DFT results

1. amorphous InGaZnO4 with a low mass density of 4.75 g cm⁻³, O atom (neighbours Ga at 1.80 Å (which has 4 O), Ga at 1.92 Å (4 O), In at 2.24 Å (4 O); 1.96 Å from the defect) at an O vacancy (charge +1; the missing O was bonded to 1 In and 2 Ga; nearest metals In at 1.7 Å, Ga at 1.8 Å, Ga at 2.3 Å, Ga at 3.2 Å and Ga at 3.6 Å): HSE06 on r²SCAN geometries (remark: not checked against measurements; a learned potential made the glass; this form is never the stable one in HSE06) isotropic hyperfine interaction constant of the ¹⁷O nucleus -53.9 MHz, smallest-magnitude principal component of the oxygen-17 hyperfine interaction -45.4 MHz, intermediate-magnitude principal value of the ¹⁷O hyperfine tensor -45.6 MHz, largest-magnitude principal component of the oxygen-17 hyperfine interaction -70.8 MHz